Simulation summary

HSE06 run on RhNaRbCl6 [P312, no. 149] finished: sizes of the largest moments within atomic spheres (Rh) = 0.68 μB
r2SCAN shifted to the HSE06 gap run on Rh2PtNa2O6 [C2/m, no. 12] finished: refractive index at long wavelengths = 2.30, electronic permittivity = 5.31, refractive index at 589 nm = 2.42, birefringence at long wavelengths = 0.404, birefringence at 589 nm = 0.473, Abbe number = 14